DFT results

We ran GGA-PBE on AlBN2 in R3m, #160 (biaxial ε∥ = -0.5%, (0001) plane) and found that its strain normal to the (0001) plane is 0.143 %. We ran GLLB-SC on double perovskite BiNaCs2I6 (biaxial ε∥ = -1.5%, (111) plane) and found that its theoretical band gap is 4.0 eV.